First-principles data

CrFeNi6 in P4/mmm by PBEsol+DMFT → largest lasting moment of a d shell in the paramagnet 2.731 μB, largest instantaneous moment of a d shell 3.235 μB
tetragonal Hf2CrSi2 in P4/mbm, point defect V_Hf⁰, 30 atoms/cell by PBEsol+DMFT → largest lasting moment of a d shell in the paramagnet 1.661 μB, largest instantaneous moment of a d shell 2.573 μB
antiperovskite MgCo3C in Pm-3m, In substituting for Mg, 12.5% In by PBEsol+DMFT → largest lasting moment of a d shell in the paramagnet 0.380 μB, largest instantaneous moment of a d shell 1.443 μB
monoclinic ZrVSi2O7 in C2 by PBEsol+DMFT → largest lasting moment of a d shell in the paramagnet 2.929 μB, largest instantaneous moment of a d shell 3.004 μB
trigonal Na3Li3Zn2NiO6 in P31m by PBEsol+DMFT → largest lasting moment of a d shell in the paramagnet 1.901 μB, largest instantaneous moment of a d shell 1.929 μB
monoclinic AlNbO4 in C2/m by PBEsol+DMFT → largest lasting moment of a d shell in the paramagnet 0.026 μB, largest instantaneous moment of a d shell 1.372 μB
orthorhombic MnVSb2O8 in Cmmm by PBEsol+DMFT → largest lasting moment of a d shell in the paramagnet 3.902 μB, largest instantaneous moment of a d shell 3.961 μB
VPt4SSe9 in P3m1, Sb substituting for Se (site 8 of 9), 1 in 27 by PBEsol+DMFT → largest lasting moment of a d shell in the paramagnet 1.627 μB, largest instantaneous moment of a d shell 2.244 μB
monoclinic Fe5Ni6Ga in C2/m by PBEsol+DMFT → largest lasting moment of a d shell in the paramagnet 2.168 μB, largest instantaneous moment of a d shell 2.512 μB
Hf2ZrNbN4 in I-4m2 by PBEsol+DMFT → largest lasting moment of a d shell in the paramagnet 0.137 μB, largest instantaneous moment of a d shell 1.616 μB, mass enhancement of the quasiparticles 1.063
(110) tetragonal Zr3Ti2Ag surface in P4/mmm, thickness t = 6.5 Å by PBEsol+DMFT → largest lasting moment of a d shell in the paramagnet 0.348 μB, largest instantaneous moment of a d shell 1.704 μB, mass enhancement of the quasiparticles 1.144
monoclinic Mn3Ga2Al in P2/m by PBEsol+DMFT → largest lasting moment of a d shell in the paramagnet 2.738 μB, largest instantaneous moment of a d shell 3.096 μB
A15 Fe in Pm-3n, neutral Fe vacancy (14-fold site), 32-atom cell by PBEsol+DMFT → largest lasting moment of a d shell in the paramagnet 2.269 μB, largest instantaneous moment of a d shell 2.633 μB
tetragonal Mg2FeO4 in I41/amd, point defect N_i⁰, 28 atoms/cell by PBEsol+DMFT → largest lasting moment of a d shell in the paramagnet 4.653 μB, largest instantaneous moment of a d shell 4.684 μB
trigonal Ba5Ta4O15 in P-3m1, point defect Cu_Ta (3-fold site), site fraction 1/4 by PBEsol+DMFT → largest lasting moment of a d shell in the paramagnet 0.000 μB, largest instantaneous moment of a d shell 0.908 μB
corundum-type V2O3 by PBEsol+DMFT → largest lasting moment of a d shell in the paramagnet 1.618 μB, largest instantaneous moment of a d shell 2.059 μB, mass enhancement of the quasiparticles 4.866